DFT results

We ran PBEsol on Cu3AsSe4 in Pm and found that its DOS within ~0.2 eV of EF is 0.585 states/eV per atom.

When SrO2 in I4/mmm (+2% uniaxial strain along [100]) is calculated with LDA, the total energy per atom referenced to zero strain is 2.553 meV/atom and the axial stress under uniaxial loading (tensile positive) is 3.085 GPa.